Rh₃Bi₂S₂ (space group No. 166), Mn_Rh, sublattice concentration 1/12; r2SCAN meta-GGA (remark: doubtful); total spin moment m_s of the cell 5.001 μ_B
In₂GaAs₂Sb (space group No. 119), (1 0 0)-oriented surface, 4.3 Å thick film; HSE06 hybrid DFT; ionization potential (IP) 5.09 eV
Ti₅Si₄ (space group No. 92), Zr_Ti (14-fold site), sublattice concentration 1/20; r2SCAN meta-GGA; length of lattice vector a 6.718 Å; cell length c 12.21 Å; doped-site bond distance d_avg, averaged over the 14 nearest neighbours 2.881 Å; relative change in volume per atom 1.415 %
Pb₃SnSe₄ (space group No. 123), (1 1 0)-oriented surface, 9.1 Å thick film; HISS; calculated minimum direct energy gap 0.987 eV